First-principles data

bare Mo(110) surface, reaction [C4H9S]* + GaCl3 → Cl* + [C4H9S]GaCl2* at a full inhibitor layer of butanethiol (bound by BuSH → C4H9S* + ½ H2; 5.9 per nm²), less one molecule per cell,, lateral cell area 1.54 nm², under 10 Pa of gas; transition-state theory on rev-vdW-DF2//r²SCAN+rVV10 (remark: not checked against measurements; from a constrained structure, not a true saddle; other bonds change too; the top may be a constrained point on the way into the layer; with estimated vibrations); log10(r_net / s⁻¹) per site at 150 °C, competing reactions neglected: -3.9; log10(r_net / s⁻¹) per site at 250 °C, competing reactions neglected: -3.2; log10(r_net / s⁻¹) per site at 350 °C, competing reactions neglected: -2.7
bare Cu(111), reaction 2 C6H5S* → (C6H5S)2 at a full inhibitor layer of benzenethiol (bound by PhSH → C6H5S* + ½ H2; 5.4 per nm²), 1.48 nm² cell; transition-state theory on r²SCAN+rVV10 (remark: this method missed its lab check on layers' densities and losses; from a constrained structure, not a true saddle; the loss may only thin the layer; with estimated vibrations); log10(r_net / s⁻¹) per site at 150 °C, competing reactions neglected: -10.6; log10(r_net / s⁻¹) per site at 250 °C, competing reactions neglected: -6.0; log10(r_net / s⁻¹) per site at 350 °C, competing reactions neglected: -2.8; log10(r_net / s⁻¹) per site at 450 °C, competing reactions neglected: -0.6
amorphous SiO2 with 4.1 OH per nm², reaction [C4H12NSi]* + Mo(PhEt)2 → [C4H12NSi]Mo(PhEt)* + PhEt (Mo(PhEt)2 = bis(ethylbenzene)molybdenum) at a full inhibitor layer of bis(dimethylamino)dimethylsilane (bound by SiMe2(NMe2)2 + H* → SiC4H12N* + C2H7N; 2.1 per nm²), less one molecule per cell,, 1.45 nm² cell, gas at 10 Pa; transition-state theory on optB88-vdW//r²SCAN+rVV10 (remark: not checked against measurements; a lower path may exist; from a constrained structure, not a true saddle; one patch of a glass that a learned potential made; the reference layer relaxed to a lower form; the slab has a lower form; with estimated vibrations); log10(r_net / s⁻¹) per site at 150 °C, competing reactions neglected: -18.0; log10(r_net / s⁻¹) per site at 250 °C, competing reactions neglected: -14.8; log10(r_net / s⁻¹) per site at 350 °C, competing reactions neglected: -12.7
a-Si3N4 surface bearing 4.3 NH2 groups and 4.3 NH groups per nm², reaction OctSH → C8H17S* + H* (by S-H scission, opening one of the surface's Si-N bonds; OctSH = 1-octanethiol), lateral cell area 2.33 nm², under 10 Pa of gas; transition-state theory on optB88-vdW//r²SCAN+rVV10 (remark: r2SCAN+rVV10 missed its lab check on sticking probabilities; its edge-sharing tetrahedra may be unusually reactive; one patch of a glass that a learned potential made; the product can fall back, so it assumes a further step that takes 1 s; the slab has a lower form; with estimated vibrations); log10(r_net / s⁻¹) per site at 150 °C, competing reactions neglected: -7.6; log10(r_net / s⁻¹) per site at 250 °C, competing reactions neglected: -9.3; log10(r_net / s⁻¹) per site at 350 °C, competing reactions neglected: -10.4; log10(r_net / s⁻¹) per site at 450 °C, competing reactions neglected: -11.3
a-Al2O3 with a surface OH coverage of 7.2 per nm², reaction O-H* + GaMe3 → O-GaMe2* + CH4 (GaMe3 = trimethylgallium), lateral cell area 1.11 nm², under 10 Pa of gas; transition-state theory on r²SCAN+rVV10 (remark: this method missed its lab check on sticking probabilities; includes a surface proton's move; one patch of a glass that a learned potential made; the slab has a lower form); log10(r_net / s⁻¹) per site at 150 °C, competing reactions neglected: 4.4; log10(r_net / s⁻¹) per site at 250 °C, competing reactions neglected: 4.3; log10(r_net / s⁻¹) per site at 350 °C, competing reactions neglected: 4.3; log10(r_net / s⁻¹) per site at 450 °C, competing reactions neglected: 4.2
bare W(110) surface, reaction aniline → C6H6N* + H* (by C-H scission), lateral cell area 1.13 nm², under 10 Pa of gas; transition-state theory on rev-vdW-DF2//r²SCAN+rVV10 (remark: this method missed its lab check on sticking probabilities; assumes that the H is carried off; with estimated vibrations); log10(r_net / s⁻¹) per site at 150 °C, competing reactions neglected: 4.3; log10(r_net / s⁻¹) per site at 250 °C, competing reactions neglected: 4.4; log10(r_net / s⁻¹) per site at 350 °C, competing reactions neglected: 4.3; log10(r_net / s⁻¹) per site at 450 °C, competing reactions neglected: 4.3
TiN (100), bare, reaction [C2H3O2]* + Zr(NMe2)4 → NMe2* + [C2H3O2]Zr(NMe2)3* (Zr(NMe2)4 = tetrakis(dimethylamido)zirconium) at a full inhibitor layer of acetic acid (bound by AcOH → C2H3O2* + ½ H2; 5.6 per nm²), lateral cell area 1.78 nm², under 10 Pa of gas; transition-state theory on r²SCAN+rVV10 (remark: not checked against measurements; a higher saddle may lie on the way; an unconfirmed saddle; its electronic state is in doubt; the product can fall back, so it assumes a further step that takes 1 s; with estimated vibrations); log10(r_net / s⁻¹) per site at 150 °C, competing reactions neglected: -24.3; log10(r_net / s⁻¹) per site at 250 °C, competing reactions neglected: -23.2; log10(r_net / s⁻¹) per site at 350 °C, competing reactions neglected: -22.8
amorphous HfO2 with 6.7 OH per nm², reaction O-H* + HfI4 → O-HfI3* + HI, 1.19 nm² cell, gas at 10 Pa; transition-state theory on ωB97M-V//r²SCAN+rVV10 (remark: r2SCAN+rVV10 missed its lab check on sticking probabilities; one patch of a glass that a learned potential made; with estimated vibrations); log10(r_net / s⁻¹) per site at 150 °C, competing reactions neglected: 2.3; log10(r_net / s⁻¹) per site at 250 °C, competing reactions neglected: 3.8; log10(r_net / s⁻¹) per site at 350 °C, competing reactions neglected: 3.9; log10(r_net / s⁻¹) per site at 450 °C, competing reactions neglected: 3.9
bare Ru(0001) surface, reaction [C4H7O2]* + Ru(EtCp)2 → EtCp* + [C4H7O2]Ru(EtCp)* (Ru(EtCp)2 = bis(ethylcyclopentadienyl)ruthenium) at a full inhibitor layer of butanoic acid (bound by nPrCOOH → C4H7O2* + ½ H2; 6.3 per nm²), lateral cell area 1.57 nm², under 10 Pa of gas; transition-state theory on rev-vdW-DF2//r²SCAN+rVV10 (remark: not checked against measurements; a structure isn't fully relaxed; a surface atom is drawn up, over an unknown barrier; from a constrained structure, not a true saddle; its electronic state is in doubt; the final products' energy is unknown; with estimated vibrations); log10(r_net / s⁻¹) per site at 150 °C, competing reactions neglected: -131.1; log10(r_net / s⁻¹) per site at 250 °C, competing reactions neglected: -106.4; log10(r_net / s⁻¹) per site at 350 °C, competing reactions neglected: -89.5